We ran PBEsol on lutetium hexaboride [Pm-3m] (remark: without LO-TO splitting) and found that its highest Γ-point phonon frequency is 1396 cm-1.

We ran HSE06 on Sr2LaNbO6 [I4/m] and found that its lowest optical phonon frequency at Γ (imaginary shown as negative) is -126.1 cm-1.

We ran r2SCAN on Fr2Tl2IBr3 [Pm] (remark: doubtful) and found that its hole effective mass (harmonic mean over directions) is 1.311 m0.

We ran r2SCAN+rVV10 on BaCd2F6 [Immm] and found that its effective mass of electrons is 0.47 m0.

When Ti3Mo3SnGe [R3] is calculated with PBEsol, the lowest optical phonon frequency at Γ (imaginary shown as negative) is 104.7 cm-1.

When FeGa [Cmcm] is calculated with r2SCAN (remark: not the ground state), the E_form is 0.1 eV atom⁻¹.

We ran r2SCAN on TiNbCu2 [P4/mmm] (same cell size and shape as TiNbZn2) and found that its mean nearest-neighbor separation is 2.788 Å and its average nearest-neighbor distance at the 12-coordinate Cu site is 2.797 Å.

We ran HSE03 on Y2MoWO8 [C2] (remark: doubtful: the cell and its end members may not have kept one structure) and found that its E_mix (ref. YWO4 and YMoO4, both C2/c) is -46.26 meV per atom.

We ran r2SCAN+D3(BJ)+SOC on CsKAgSb [P21/m] (-2.4% biaxial strain in the (001) plane) and found that its strain energy per atom is 2.624 meV per atom and its mean in-plane normal stress in the tension-positive convention is -0.468 GPa.

We ran PBEsol on In2SnS [R-3m] and found that its electronic DOS in a window of about ±0.2 eV centered on the Fermi energy is 0.432 states/eV per atom, its average Fermi velocity is 9.232 10⁵ m/s, its modulus of rigidity (Hill average) is 9.51 GPa, its isotropic Young's modulus in the Voigt–Reuss–Hill (VRH) scheme is 26.86 GPa, its elastic constant C11 is 66.63 GPa and its elastic constant C12 is 40.85 GPa.

When CsZnScF6 [P312] is calculated with r2SCAN (remark: without LO-TO splitting), the highest Γ-point phonon frequency is 490 cm-1.

We ran SevenNet-l3i5 (machine-learned potential) on TaW2Ti [C2/m] and found that its E_form is -0.1 eV atom⁻¹.

We ran PET-OMat-S (machine-learned potential) on Sr2Al3GaS4Se4 [Pm] and found that its volume is 26 A^3/atom.

We ran r2SCAN on Ca2C4N4SeS3 [P1] and found that its highest Γ-point phonon frequency of the simulation cell is 2084 cm-1.

When Cd3Zn3S4Se2 [P3m1] is calculated with r2SCAN (remark: without LO-TO splitting), the highest Γ-point phonon frequency is 332 cm-1.

When Sn2TeSe6 [P-31m] is calculated with r2SCAN+D3(BJ), the effective mass of electrons is 0.43 m0.